We ran r2SCAN on HSE06 geometries on Zr on Si's site next to interstitial O in alpha-quartz SiO2 [P3221] (charge +2, spin 1, about C1 symmetry, nucleus: O with 2 Si at 1.61 to 1.62 Å, 2.57 Å from the atom with the most spin) (remark: in a test radical the isotropic part was over 25% off the all-electron value) and found that its isotropic ¹⁷O hyperfine coupling a is -1.81 MHz and its axial ¹⁷O hyperfine coupling b (A∥ = a + 2b) is -1.86 MHz. We ran r2SCAN-D4//ωB97X-D3(BJ) on gaseous SiFBrI (name: bromofluoroiodosilyl radical) and found that its adiabatic ionization energy is 7.84 eV. We ran a mean-field microkinetic model on rev-vdW-DF2 (worse than guessing on published processes) on thermal ALD of Ru on Ru(0001) using (ethylbenzene)(1,3-cyclohexadiene)Ru(0) followed by H2O (doses: 10 Pa for 2 s then 100 Pa for 10 s, with 5 s purges, PhEt: ethylbenzene, chd: 1,3-cyclohexadiene) (remark: this model missed its lab check; the model has no sink for the precursor's carbon, so any that stays limits growth; rests on which adsorbates are assumed to crowd each other; the precursor may go on decomposing, so the real window may end far lower; the film may be impure; near this end, the cycles swing, perhaps falsely, and their mean is taken) and found that its lowest temperature of the ALD window (scanned from 50 to 400 °C) is 325 °C. When the reaction CrO2Br2(g) + e⁻ → CrO2Br⁺(g) + Br(g) + 2e⁻ is calculated with r2SCAN-D4//ωB97X-D3(BJ) (remark: not checked against measurements; a ground state's spin is unsure), the thermochemical threshold energy at 0 K is 12.98 eV. We ran B2GP-PLYP-D3(BJ)//ωB97X-D3(BJ) on IrCl⁻ formation by electron attachment to gas-phase IrClBr with loss of a neutral bromine atom (remark: not checked against measurements; a ground state's spin is unsure) and found that its thermochemical threshold energy at 0 K is 1.55 eV. We ran r2SCAN ΔSCF on an N atom (bonded to 6 Ta at 2.17 to 2.27 Å; 4.4 Å into the electrode from the electrode's outer plane) in a stack of amorphous Al2O3 between TaN(001) electrodes with 4.8 more O per nm² (remark: atoms' shifts narrowly missed their lab check; one small model of the interface; the stack has a lower, rebuilt form) and found that its core-level N 1s binding energy (from the Fermi level, calibrated to one measured line) is 398.14 eV and its core-level N 1s binding-energy shift (relative to the mean line inside the electrode) is -0.01 eV. We ran one-shot HSE06 on r2SCAN+rVV10 orbitals and geometries on a free-standing (011) slab of polar orthorhombic (Pca21) HfO2 with 8 cation layers (polar axis c, with 1 × (O²⁻ added on the positive face and O²⁻ taken off on the negative face) per 37 Å² cell) (remark: not checked against measurements; includes the effect of the field from its faces' net charge; it may have no barrier to the lower form; only metastable) and found that its excess energy per surface area (mean of both faces, relative to the crystal) is 1.768 J/m² and its energy relative to the bulk monoclinic (P21/c) phase is 584.2 meV per cation. When gaseous SeI3 (name: selenium triiodide) is calculated with binary-encounter-Bethe (BEB) theory on Hartree-Fock orbitals with an ωB97M-V threshold (remark: not checked against measurements), the total electron-impact ionization cross section at 70 eV is 19.1 Å², the total electron-impact ionization cross section at 100 eV is 17.4 Å², the total electron-impact ionization cross section at 200 eV is 12.5 Å², the total electron-impact ionization cross section at 500 eV is 6.83 Å² and the total electron-impact ionization cross section at 1000 eV is 4.01 Å².